Within SOGGA, tetragonal CoIrPd₆Zn₈ (I4/mmm) is found to have a cell volume per atom of 13 A^3/atom. Within GGA-PBEsol, the (001) monoclinic Ti₈Ir₂Ga surface (C2/m) (11.9-Å-thick slab) is found to have a work function φ of 3.6 eV. Within HSE, Ga7AlAs8 (Cmm2) is found to have a computed maximum bandgap in the neighbourhood of the Fermi energy of 1.471 eV and a computed HOMO-LUMO energy gap ΔE_HL of 1.471 eV. Se on the Bi site (SeBi) in monoclinic IrAgBi₂O₈ (P2/m) (substituted fraction x = 1/4) was studied in optB88-vdW (remark: doubtful: it includes the strain energy of another functional's geometry), where its substitution energy equals 2.0 eV. Within r²SCAN, the (11-20) rhombohedral TaCoNiSi₃ surface (R3m) (5.8-Å-thick slab) is found to have a work function φ of 4.5 eV. tetragonal VPd (P4/nmm) was studied in GGA-PBEsol, where its density of states within about 0.2 eV of the Fermi energy equals 0.978 states/eV per atom. Within MACE-MPA-0 (machine-learned potential), Li3PS3O (Cm) is found to have a B_0 of 37 GPa. the (110) orthorhombic TlCuZrSe₃ surface (Cmcm) (7.4-Å-thick slab) was studied in r²SCAN, where its computed bandgap energy equals 1.4 eV. The (111) surface of Cs2UBr6 (Fm-3m) (19.1 Å film) was studied in GGA-PBEsol (remark: doubtful), where its work function φ equals 4.1 eV. Rb2Hg3Sn2S8 (P-1) was studied in HSE (remark: doubtful: it relaxed to a cell whose proportions differ from the given one's by over 8%), where its cell volume per atom equals 31 A^3/atom. Within MACE-MPA-0 (machine-learned potential), a neutral missing K atom (VK) in monoclinic KAlS₂ (C2/c) (relative to the pure elements, supercell of 32 atoms) is found to have a ΔE_f of 2.2 eV. orthorhombic Y₇Pd₂S₂ (Imm2) was studied in HISS, where its density of states within about 0.4 eV of the Fermi energy equals 0.633 states/eV per atom.